First-principles data

According to r2SCAN+rVV10, C₇H₁₀ClN in Pca2₁, orthorhombic has a conduction-band density-of-states effective mass of 4.1 mₑ, an effective DOS N_c (T = 300 K) of 2.1e+20 cm^-3, an energy separation to the next conduction band of 0.00 eV, an effective mass of a hole (m*_h) of 4.3 mₑ, a density of states effective mass of holes of 5.0 mₑ and an effective density of states for holes at T = 300 K of 2.8e+20 cm^-3.